DFT-r2SCAN predicts that AgPdPtSc in Pmmm has a density of states at the Fermi level with spin-orbit coupling of 0.15 per eV per atom. DFT-r2SCAN predicts that MoIr3Al2 in P4/mmm has a density of states at the Fermi level with spin-orbit coupling of 0.19 per eV per atom. DFT-r2SCAN gives Au8CaGa2 in C2/m a density of states at the Fermi level with spin-orbit coupling of 0.26 per eV per atom. DFT-r2SCAN gives Y2Pt4Ga3Al in P-4m2 a density of states at the Fermi level with spin-orbit coupling of 0.51 per eV per atom. r²SCAN+rVV10 gives AcSSb in P4/nmm a density of states at the Fermi level with spin-orbit coupling of 0.09 per eV per atom. r²SCAN+rVV10 predicts that Ba6I14Li3 in P3 has a density of states at the Fermi level with spin-orbit coupling of 0.22 per eV per atom. DFT-r2SCAN gives MnSn2Zr6 in P-62m a density of states at the Fermi level with spin-orbit coupling of 0.74 per eV per atom. r²SCAN+U gives O11PbV6 in C2/m a density of states at the Fermi level with spin-orbit coupling of 0.07 per eV per atom.